{"compound": "Al1 Ga4 In3 P8", "space_group": "Pm", "system": "neutral antisite Ga on the In sublattice (Ga(In)) (site 1 of 3), 32-atom supercell, elemental reference states", "method": "TPSS", "remark": "doubtful: it includes the strain energy of another functional's geometry", "E_f [eV]": -0.58}
{"compound": "Al1 La12 Sn3", "space_group": "P4/mmm", "system": "neutral Sn self-interstitial (Sn(i)), 32-atom supercell, elemental reference states", "method": "PBEsol", "E_f [eV]": 1.16}
{"compound": "In3 Ir2 Mg3 Pt1", "space_group": "P-62m", "system": "neutral antisite Pt on the Ir sublattice (Pt(Ir)), 27-atom supercell, elemental reference states", "method": "HSE06", "remark": "doubtful: it includes the strain energy of another functional's geometry", "E_f [eV]": -0.89}
{"compound": "portlandite (CaH2O2)", "system": "neutral vacant O site (Vac(O)), 45-atom supercell, elemental reference states", "method": "LDA", "remark": "doubtful: it includes the strain energy of another functional's geometry", "E_f [eV]": 4.61}